- 3C-carborundum, arsenic interstitial: DD-RSH-CAM (remark: a lower state may be missing; a less sure level; an unsure finite-size correction; the guest may have taken a host atom's site; this method missed its lab check) transition level above valence band (+5/+2) 0.93 eV, transition level below conduction band (+5/+2) 1.52 eV
- monoclinic hafnium(IV) oxide (space group P21/c), cerium replacing hafnium: HSE06 (remark: less sure for a partly filled d or f shell; the host's gap may be too narrow; not checked against measurements) transition level above valence band (0/-1) 3.61 eV, transition level below conduction band (0/-1) 2.07 eV